Crystal; System; Theory; Remark; Indium-115 quadrupolar coupling C_Q [MHz]; ηQ
a-In-Zn-O (cation ratio In:Zn = 2:1); "In atom (bonded to 5 O; 3.01 Å from the defect) at interstitial H (charge -1; as a hydroxyl; nearest metals Zn at 2.5 Å, Zn at 2.7 Å, In at 2.7 Å, In at 3.0 Å and In at 3.0 Å)"; r2SCAN; "such values missed their lab check, which had only other elements; a learned potential made the glass; the structure isn't a minimum in HSE06; it may ionize in a larger cell; metals trap two of the electrons, and in HSE06 such forms are almost never as stable as charge +1; includes a lasting rearrangement of the glass; the sign means little, as η is near 1"; 165; 0.99